DFT results

1. YAl$_{4}$N$_{5}$ (100) (C2/m), thickness t = 17.4 Å: HSE electron affinity 4.70 eV
2. Ta$_{3}$SbO$_{10}$ (Pm), point defect W$_\text{Ta}$ (site 3 of 3), 1 out of 6: PBEsol+U theoretical widest DOS gap near the Fermi level E$_{F}$ 0.830 eV, theoretical energy gap between occupied and unoccupied states 0.000 eV
3. CeHfN2 (P4/mmm), (110) surface, 9.5 Å film: GGA-PBE theoretical bandgap energy 0.00 eV
4. ScAl2GaO6 (R3): GGA-PBEsol enthalpy of mixing ΔH$_{mix}$ from the R3 end members Sc$_{3}$GaO$_{6}$ and Al$_{3}$GaO$_{6}$ 22.20 meV/atom
5. W$_{7}$Ta (P$\bar{4}$m2): DFT-LDA cell volume per atom 15.9 Å³ per atom
6. ordered TiPtGe$_{0.75}$Si$_{0.25}$ (Amm2), point defect Sc$_\text{Ti}$ (site 2 of 3), 1 out of 8: GGA-PBEsol length of lattice vector a 4.187 Å, lattice parameter b 8.380 Å, unit cell dimension c 11.86 Å, avg. dopant–NN distance (4 neighbors) 2.618 Å, atomic volume change ΔΩ/Ω$_{0}$ 1.228 %
7. phenacite-type germanium nitride (0001), thickness t = 7.7 Å: GGA-PBE electron affinity 5.05 eV
8. NbRu$_{2}$Al (P4/mmm), point defect V$_\text{Ru}^{0}$, cell size N$_{atoms}$ = 32: GGA-PBE density of electronic states g(E) within roughly 0.4 eV on either side of the Fermi level 0.374 states/eV per atom
9. zinc-blende cadmium telluride (F$\bar{4}$3m): Stillinger-Weber (force field) highest zone-center phonon frequency of the computed cell 203.8 cm^-1
10. InAl$_{5}$As$_{6}$ (P$\bar{3}$m1), point defect F$_\text{i}^{0}$, cell size N$_{atoms}$ = 36: GGA-PBE largest displacement of a host atom 2.061 Å
11. Zr2Co21B6 (Fm-3m): GGA-PBEsol density of electronic states g(E) within roughly 0.4 eV on either side of the Fermi level 1.110 states/eV per atom, DOS spin polarization near E$_{F}$ -46.16 %, largest local magnetic moment (spin contribution) 1.599 Bohr magnetons
12. ordered CdSe$_{0.5}$Te$_{0.5}$ (P3m1): GGA-PBEsol theoretical energy gap between occupied and unoccupied states 0.063 eV